Compound  Space group  Method  Remark  Result
NbV2Si6  C222  r²SCAN  -  elastic constant (C11) 370 GPa; elastic constant (C12) 61.0 GPa; elastic constant (C13) 86.3 GPa; elastic constant (C22) 397 GPa; elastic constant (C23) 75.6 GPa; elastic constant (C33) 461 GPa
C₂₈H₃₄N₄O₂  P-1  r²SCAN+rVV10  -  elastic constant (C24) -18.7 GPa; elastic constant (C25) -1.7 GPa; elastic constant (C26) -4.8 GPa; elastic constant (C34) -2.7 GPa; elastic constant (C35) -0.4 GPa; elastic constant (C36) -1.2 GPa
Ag₆S₂F₃  P-1  r²SCAN  -  elastic constant (C45) 0.8 GPa; elastic constant (C46) -1.7 GPa; elastic constant (C56) 0.9 GPa
Ca3Lu4O9  R3  r²SCAN  -  elastic constant (C15) -2.1 GPa
Sc₆BiAs₂S₃  C2/m  r²SCAN  -  elastic constant (C11) 187 GPa; elastic constant (C12) 38.4 GPa; elastic constant (C13) 40.0 GPa; elastic constant (C22) 160 GPa; elastic constant (C23) 65.4 GPa; elastic constant (C33) 160 GPa
MoMn₂GeN  P4/mbm  r²SCAN  -  elastic constant (C11) 238 GPa; elastic constant (C12) 58.4 GPa; elastic constant (C13) 109 GPa; elastic constant (C33) 357 GPa; elastic constant (C44) 61.9 GPa; elastic constant (C66) 61.7 GPa
SrCa₃Ag  Cm  r²SCAN  -  elastic constant (C46) -0.5 GPa
Y₄GaSe₂S  P2/m  r²SCAN  -  elastic constant (C46) 21.1 GPa
Gd₂GeO₅  P2₁/c  r²SCAN  -  elastic constant (C44) 51.7 GPa; elastic constant (C55) 34.6 GPa; elastic constant (C66) 53.3 GPa; elastic constant (C15) -25.5 GPa; elastic constant (C25) -5.3 GPa; elastic constant (C35) -27.9 GPa
Mn₂SnV₃(PO₄)₆  P1  r²SCAN+U  -  elastic constant (C11) 205 GPa; elastic constant (C12) 107 GPa; elastic constant (C13) 105 GPa; elastic constant (C22) 220 GPa; elastic constant (C23) 108 GPa; elastic constant (C33) 228 GPa
NdGa2  P6/mmm  r²SCAN  -  elastic constant (C11) 184 GPa; elastic constant (C12) 47.0 GPa; elastic constant (C13) 34.2 GPa; elastic constant (C33) 120 GPa; elastic constant (C44) 60.8 GPa
In₂GaAlTe₄  C2  r²SCAN+rVV10  elastically unstable  elastic constant (C11) 26.8 GPa; elastic constant (C12) 21.6 GPa; elastic constant (C13) 7.0 GPa; elastic constant (C22) 28.5 GPa; elastic constant (C23) 18.0 GPa; elastic constant (C33) 96.5 GPa
PrIrGe  Pnma  r²SCAN  -  elastic constant (C44) 72.7 GPa; elastic constant (C55) 65.6 GPa; elastic constant (C66) 60.2 GPa
Ba₂SnP₂  P2₁/c  r²SCAN+rVV10  -  elastic constant (C11) 68.1 GPa; elastic constant (C12) 27.3 GPa; elastic constant (C13) 16.1 GPa; elastic constant (C22) 64.6 GPa; elastic constant (C23) 20.3 GPa; elastic constant (C33) 92.0 GPa
BaMgCo₂F₈  P-1  r²SCAN+U  -  elastic constant (C44) 25.0 GPa; elastic constant (C55) 29.6 GPa; elastic constant (C66) 45.3 GPa; elastic constant (C14) 6.7 GPa; elastic constant (C15) -13.6 GPa; elastic constant (C16) 10.9 GPa
C₂₆H₁₆N₄O₄  P-1  r²SCAN+rVV10  -  elastic constant (C45) 3.0 GPa; elastic constant (C46) 0.8 GPa; elastic constant (C56) 0.2 GPa
Ag2AlTeSe4  P1  r²SCAN+rVV10  -  elastic constant (C24) 1.6 GPa; elastic constant (C25) 7.2 GPa; elastic constant (C26) 5.8 GPa; elastic constant (C34) 1.8 GPa; elastic constant (C35) 0.8 GPa; elastic constant (C36) 0.5 GPa
ZnGa₂Se₃S  P1  r²SCAN  -  elastic constant (C44) 39.8 GPa; elastic constant (C55) 39.9 GPa; elastic constant (C66) 39.1 GPa; elastic constant (C14) 0.4 GPa; elastic constant (C15) -3.3 GPa; elastic constant (C16) 2.8 GPa
Ca₂AgTeO₆  P1  r²SCAN  -  elastic constant (C44) 33.5 GPa; elastic constant (C55) 45.1 GPa; elastic constant (C66) 55.1 GPa; elastic constant (C14) -14.1 GPa; elastic constant (C15) 16.9 GPa; elastic constant (C16) 2.6 GPa
CaCu₂F₆  C2/m  r²SCAN  -  elastic constant (C46) 9.2 GPa
Ba₂Zr₂O₅  Imma  r²SCAN  -  elastic constant (C44) 77.2 GPa; elastic constant (C55) 68.8 GPa; elastic constant (C66) 79.4 GPa
C₁₀H₈CuN₂O₆V₂  P-1  r²SCAN+rVV10  -  elastic constant (C45) 7.1 GPa; elastic constant (C46) 2.1 GPa; elastic constant (C56) 0.4 GPa
YAsP₄  P2₁/m  r²SCAN  -  elastic constant (C44) 41.1 GPa; elastic constant (C55) 43.2 GPa; elastic constant (C66) 41.4 GPa; elastic constant (C15) -14.6 GPa; elastic constant (C25) 2.9 GPa; elastic constant (C35) -12.6 GPa
BaGa  P-1  r²SCAN  -  elastic constant (C45) -0.3 GPa; elastic constant (C46) -3.8 GPa; elastic constant (C56) 6.7 GPa